Simulation summary

1. HfPd2Se6 in No. 12, biaxially strained by +1% in the (010) plane: r2SCAN-L (remark: doubtful: the gap is so narrow that the bands may be crossed or inverted) calculated lowest direct bandgap 0.615 eV
2. C6Br6 in No. 14: DD-PBE0 calculated lowest direct bandgap 4.467 eV